{"compound": "wurtzite zinc oxide", "system": "As_Zn defect, charge +2, spin 1/2, about C3v symmetry, nucleus: Zn with 4 O at 1.96 to 2.03 Å, 5.13 Å from the atom with the most spin", "method": "DD-PBE0 on HSE06 geometries", "remark": "this charge is never the stable one; the isotropic part lacks core polarization", "isotropic ⁶⁷Zn hyperfine coupling a [MHz]": 3.14, "axial ⁶⁷Zn hyperfine coupling b (A∥ = a + 2b) [MHz]": 0.22}